With PET-OMAD-S (machine-learned potential), we obtain for Pb$_6$S$_5$Se in No. 12 (at 4 GPa) an average volume per atom of 24.5 Å³/atom.
With DFT-LDA, we obtain for Li$_3$SrAlTe$_4$ in No. 215 (biaxially strained by +1% in the (001) plane) an average volume per atom of 30.2 Å³/atom.
Calculations on Cd$_3$ZnSSe$_3$ in No. 8 (biaxially strained by +1% in the (001) plane) with PET-OMAD-S (machine-learned potential) yield an average volume per atom of 25.9 Å³/atom.
Calculations on WMoO$_6$ in No. 103 (biaxially strained by -2.25% in the (001) plane) with PET-OMat-S (machine-learned potential) yield an average volume per atom of 13.6 Å³/atom.